Computed values

1. tetragonal CaRb<sub>2</sub>H<sub>4</sub> (I4/mmm): PET-MAD-S 1.6 (machine-learned potential) formation energy -0.41 eV/atom
2. tetragonal ordered In<sub>0.5</sub>Al<sub>0.5</sub>Sb (P-4m2): PBE+D3(BJ) bulk modulus 47 GPa
3. vacancy-ordered double perovskite PdRb<sub>2</sub>Cl<sub>6</sub>(111), t<sub>film</sub> = 11.4 Å: DFT-PBEsol surface energy 0.08 J/m2
4. rhombohedral ordered Mg<sub>0.5</sub>Zn<sub>0.5</sub>O(11-20) (R-3m), t<sub>film</sub> = 4.5 Å: DFT-PBEsol surface energy 2.01 J/m2
5. hexagonal ScBC(11-20) (P6<sub>3</sub>/mmc), t<sub>film</sub> = 5.8 Å: DFT (LDA) work function 3.71 eV
6. tetragonal AuI (P4<sub>2</sub>/ncm), isolated sheet, 3-layer-thick film: PBE+D3(BJ) mean electron effective mass 0.65 m_e
7. tetragonal PtBe<sub>12</sub> (I4/mmm), neutral interstitial carbon, 52-atom supercell, Pt-rich conditions: MACE-MPA-0 (machine-learned potential) formation energy 2.94 eV
8. Ga5As2Sb3 (R3m), (11-20) surface, 4.3 Å film: DFT-PBE electron affinity 3.86 eV
9. rutile GeO<sub>2</sub>(100), t<sub>film</sub> = 13.3 Å: HSE06@PBE ionization energy 9.73 eV
10. Si2CGe (P3m1), B substituting for C (site 2 of 2), 25% B: GFN1-xTB (tight binding) density of states within about 0.4 eV of the Fermi level 0.153 states/eV per atom
11. rhombohedral ordered Mg<sub>0.5</sub>Zn<sub>0.5</sub>Se(11-20) (R3m), t<sub>film</sub> = 8.1 Å: DFT-PBEsol ionization energy 5.92 eV
12. GeSi4 (R3m), neutral Ge vacancy (site 2 of 2), 30-atom cell, Si-rich: DFT-PBEsol formation energy 3.35 eV